{"formula": "bare Rh(111) slab", "case": "surface Rh atom (bonded to H and 9 Rh, and to C of the adsorbate; 0.2 Å above the adsorbate-free surface's top heavy atom) beside the adsorbed product of the step OMe* → H2C=O* + H* (earlier: OMe is adsorbed alone), 1.01 nm⁻² coverage", "xc": "r²SCAN ΔSCF on r²SCAN+rVV10 geometries", "remark": "the product may have lower forms", "core-level Rh 3d5/2 binding energy (from the Fermi level, calibrated to one measured line) [eV]": 307.08, "core-level Rh 3d5/2 binding-energy shift (relative to the substrate's own line) [eV]": -0.14, "initial-state part of the Rh 3d5/2 shift (relative to the substrate's own line) [eV]": -0.45, "final-state (screening) part of the Rh 3d5/2 shift (relative to the substrate's own line) [eV]": 0.31}